Computed values

slab model of the orthorhombic Pbcn HfO2 (100) surface (free-standing, 6 cation layers), indexed on a 4.9 × 5.7 × 5.2 Å cell, at +3% biaxial strain, bare
functional: HSE06 on r²SCAN+rVV10 geometries
remark: not checked against measurements; the k-mesh can miss a band edge
electron affinity (EA) based on the bulk conduction band edge, averaged over the top and bottom surfaces: 2.82 eV

a free-standing (010) film of 8 cation layers cut from polar orthorhombic (Pca21) ZrO2, polar axis c, in-plane lattice relaxed, with areas as cut, bare
functional: one-shot HSE06 on r²SCAN+rVV10 orbitals and geometries
remark: not checked against measurements; the k-mesh can miss a band edge
electron affinity (EA) based on the bulk conduction band edge, averaged over the top and bottom surfaces: 2.81 eV

freestanding (011)-oriented Hf0.5Zr0.5O2 thin film 8 cation layers thick, cut from the ferroelectric orthorhombic Pca2_1 phase, polar axis c, Hf and Zr in alternate planes, with 1 × (F⁻ added on the positive face and H⁺ added on the negative face) per 37 Å² cell
functional: r²SCAN+rVV10
remark: not checked against measurements; sensitive to the arrangement of H; the k-mesh can miss a band edge
electron affinity E_vac − EC (bulk EC, surface with positive bound polarization charge): 4.05 eV
EA (bulk band edge, negative polar face): 1.57 eV